Simulation summary

crystal; symmetry; case; method; remark; result
Al1 B2 In1 N4; P3m1, No. 156; -; r²SCAN; -; atomic volume 9.3 Å³/atom
Ba3 Ga3 O14 Sb1 Si2; P321, No. 150; -; MACE-MPA-0+D3(BJ) (machine-learned potential); without LO-TO splitting; maximum zone-center phonon frequency (no LO-TO splitting) 943 cm⁻¹
Ga1 Mn3 Se8 V1; R3m, No. 160; -; PBEsol+DMFT; -; "maximum PM-phase persistent d-shell moment 2.338 Bohr magnetons; largest instantaneous d-electron local moment 2.789 Bohr magnetons"
Cs1 F6 Tc1; R3̄m, No. 166; -; LDA; -; atomic volume 15.5 Å³/atom
Au4 Ba2 Cu1 Ge3; P4̄m2, No. 115; -; r²SCAN; -; formation energy per atom -0.50 eV per atom
As2 Ni4 P2 Pd1 Rh3; Fmm2, No. 42; -; r²SCAN; -; calculated E_gap 0.00 eV
chalcopyrite MgGeAs₂; -; at 1 gigapascals; HSE06; -; "calculated minimum vertical band gap 1.645 eV; harmonic mean of the directional hole effective masses 0.209 m_0"
Ni2 O6 Sn1 Zr1; R3, No. 146; magnetic ordering: ferromagnetic; r²SCAN; -; atomic volume 11.2 Å³/atom
K2 O1; R3̄m, No. 166; cell parameters taken from Tl₂O; r²SCAN+D3(BJ); -; "avg. NN distance rNN 2.461 Å; ⟨d⟩ from the K site to its 3 NNs 2.461 Å"
L21 NbCo₂Al; -; [001] axis strained uniaxially by -1.5%; PET-OMat-S (machine-learned potential); -; atomic volume 13.2 Å³/atom
Ru4CuAl5; P4/mmm; +1.5% uniaxial strain along [100]; PBEsol; -; "density of states within about 0.2 eV of the Fermi energy 0.612 states/eV per atom; total energy per atom referenced to zero strain 1.648 meV per atom; σ (uniaxial, tension positive) 2.744 GPa"
W2MoSe6; P-6m2; +1.5% biaxial strain in the (0001) plane; HSE06+D3; -; "calculated minimum vertical band gap 1.588 eV; harmonic mean of the directional hole effective masses 0.803 m_0; total energy per atom referenced to zero strain 6.636 meV per atom; average of the two in-plane principal stresses (tension taken as positive) 3.416 GPa"